The reaction O-H* + MoO2Cl2 → O-MoO2Cl* + HCl at a full inhibitor layer of HCOOH (bound by HCOOH + OH* → CHO2* + H2O; 4.1 per nm²), less one molecule per cell, on amorphous SiO₂ surface with an OH density of 4.1 nm⁻² (1.45 nm² cell, gas at 10 Pa) was studied in transition-state theory on r2SCAN+rVV10 (remark: not checked against measurements; one patch of a glass that a learned potential made; the slab has a lower form; with estimated vibrations), where its log10[k_des(product) (s⁻¹)] at 400 °C equals 12.6 and its log10 of the reactive sticking coefficient at 400 °C equals -6.2.
The reaction O-H* + MoO2Br2 → O-MoO2Br* + HBr at a full inhibitor layer of (dimethylamino)trimethylsilane (bound by SiMe3(NMe2) + H* → SiC3H9* + C2H7N; 2.7 per nm²), less one molecule per cell, on amorphous Al₂O₃ surface with an OH density of 7.2 nm⁻² (1.11 nm² cell, gas at 10 Pa) was studied in transition-state theory on r2SCAN+rVV10 (remark: not checked against measurements; one patch of a glass that a learned potential made; the slab has a lower form; with estimated vibrations), where its log10[k_des(product) (s⁻¹)] at 400 °C equals 12.4 and its log10 of the reactive sticking coefficient at 400 °C equals 0.0.
Within transition-state theory on r2SCAN+rVV10, the reaction N-H* + Ru(EtCp)2 → N-Ru(EtCp)* + EtCpH (Ru(EtCp)2 = bis(ethylcyclopentadienyl)ruthenium) at a full inhibitor layer of hexafluoroacetylacetone (enol) (bound by Hhfac + NH2* → C5HO2F6* + NH3; 1.7 per nm²), less one molecule per cell, on amorphous Si3N4 with 4.3 NH2 and 4.3 NH per nm² (1.16 nm² cell, gas at 10 Pa) (remark: not checked against measurements; its edge-sharing tetrahedra may be unusually reactive; one patch of a glass that a learned potential made; the slab has a lower form; with estimated vibrations) is found to have a log10[k_des(product) (s⁻¹)] at 250 °C of 6.5 and a log10 of the reactive sticking coefficient at 250 °C of -18.9.